DFT results

Li2CePrO2Se2 (#99) was studied in DFT-r2SCAN, where its cell volume per atom equals 18.6 Å3/atom.
Within DFT-r2SCAN, the 119Sn Mössbauer spectrum of PrCuSn (P63/mmc) is found to have an isomer shift (IS) at the Sn site relative to CaSnO3 or SnO2 of 1.69 mm/s, a tin quadrupole splitting Δ of 0.01 mm/s, a Vzz(Sn) of -0.178 ×10²¹ V/m² and an EFG asymmetry parameter η at the Sn site of 0.00.
Within DFT-r2SCAN, CaLaNi6Pt2B2 (#191) is found to have a compression modulus of 166 GPa.
Ca2MnCu3Ge4 (#115) was studied in DFT-r2SCAN, where its cell volume per atom equals 17.6 Å3/atom.
Within DFT-r2SCAN, Sc4TiRu5 (#123) is found to have a resistivity × MFP, worst axis of 9.91 ×10⁻¹⁶ Ω m².
Within DFT-r2SCAN, rock-salt gadolinium phosphide is found to have a net spin moment of 0.00 μB per atom.
Within r²SCAN+rVV10, K2PbUS4 (P2/m) is found to have a magnitude of the U spin magnetic moment with spin-orbit coupling of 1.81 μB.
Within DFT-r2SCAN, Na4Sn3F10 (#15) is found to have an electron effective mass of 2.50 m₀.